Simulation summary

formula  case  theory  rise of the O (at 40.7 fs) [Å]  rise of the O (at 49.42 fs) [Å]  rise of the O (at 57.36 fs) [Å]  rise of the O (at 67.59 fs) [Å]  rise of the O (at 77.73 fs) [Å]  rise of the O (at 87.86 fs) [Å]
chlorinated monoclinic HfO₂(-111) bearing 2.3 terminal Cl/nm² and 6.9 μ-Cl/nm²  recoil ejection of O from the surface, individual trajectory of oxygen recoiling perpendicularly outward from 3.14 Å below the slab's highest atom, initial kinetic energy 13.65 eV, 4 O–Hf bonds to the surface, 0 K, 1.31 nm² cell  r²SCAN molecular dynamics  3.55  4.08  4.52  5.04  5.56  6.08